Calculated properties

[r²SCAN+U] protactinium molybdenum oxide (PaMo5O16) in #3: electron mass parallel to the b-axis = 1.4 m_e, effective mass mn* for electrons 3° away from the c axis = 3.4 m_e, effective mass of electrons at an angle of 3° to the normal of the (100) plane = 14 m_e
[r²SCAN] W2Ir5Pt intermetallic in #38: electronic density of states at the Fermi level N(EF) = 0.60 per eV per atom